HSE06 on r2SCAN+rVV10 geometries run on 4H polytype of NdAlO3, fully relaxed (remark: not checked against measurements; the 4H hexagonal cell's phonons weren't tested) finished: energy relative to the perovskite phase = 460.9 meV per formula unit